| Compound | Space group | Case | Method | Remark | Work function [eV] |
|---|---|---|---|---|---|
| Ni2W (10-10) surface | P6/mmm | 3.5 Å thick film | HISS | doubtful | 4.72 |